Simulation summary

formula, symmetry, case, functional, remark, result
Cd2HgSSe2, Imm2, -, PET-OMAD-S (machine-learned potential), -, shear modulus (VRH average) 14.63 GPa; Hill-averaged Young's modulus 40.23 GPa; polycrystalline Poisson's ratio ν (Hill average) 0.375; v_L (polycrystal) 3.414 km s⁻¹; isotropic aggregate V_S 1.528 km s⁻¹; θ_D from elastic constants 170.7 K
orthorhombic germanium monoselenide, -, "two-dimensional crystal, 1 layer thick", PET-OMat-S (machine-learned potential), doubtful: it includes the strain energy of another functional's geometry, formation energy from the elements -0.2 eV atom⁻¹